| compound | symmetry | theory | Im ε_inter at ħω = 3 eV | Im ε_inter at ħω = 5 eV |
|---|---|---|---|---|
| Ga₃InAg₄Sr₂ | P4̄m2, no. 115 | DFT (r2SCAN) | 4.1 | 4.3 |